Calculated properties

With r²SCAN, we obtain for MoZrN2 (P-6m2) (ε_biax = -1% in the (10-10) plane) a length of lattice vector c of 5.642 Å, a mass per unit volume of 8.231 g cm⁻³, a mean nearest-neighbour (NN) spacing of 2.180 Å, a distance from molybdenum to the closest atom in its first coordination shell of 2.137 Å, a first-shell Mo bond distance (max.) of 2.153 Å and a strain along the (10-10) plane normal of 0.859 %.

With PBE, we obtain for Ta2SiGe (Pmmm) (external pressure of 1.5 GPa) an a of 3.569 Å, a cell parameter along the b axis of 3.836 Å, a length of lattice vector c of 4.761 Å, a mass per unit volume of 11.79 g cm⁻³, a mean nearest-neighbour (NN) spacing of 2.620 Å and a distance from germanium to the closest atom in its first coordination shell of 2.620 Å.

Calculations on In2Al3As5 (C2) (+2% biaxial strain in the (001) plane) with PBE+D3(BJ) yield an electron band mass of 0.05 m₀.

Calculations on GaNaSe2 (I4/mcm) with PBE yield a hole effective mass m_h* harmonically averaged over directions of 0.638 m₀.